Computed values

With DFT-HSE06, we obtain for Lu2NbO7Ti [Cmcm] a theoretical VBM–CBM gap of 2.91 eV.